Co2PdNi5 [R3m], (11-20) surface, 3.8 Å film by r2SCAN -> work function 4.39 eV
Sc2Fe3Si [P63/mmc], (10-10) surface, 4.2 Å film by PBEsol -> density of states within about 0.2 eV of the Fermi level 0.896 states/eV per atom, spin polarisation near the Fermi level -25.40 %, largest spin moment on one atom 2.346 μB
Ti6PdSn [Pm-3], neutral Sn-on-Ti antisite, 32-atom cell, from the pure elements by r2SCAN+rVV10 -> defect formation energy 0.08 eV
Sc₆Sb₃AsSe₂ [C2/m, no. 12], (010)-oriented surface, d_slab = 17.7 Å by HSE06 -> calculated band gap 0.00 eV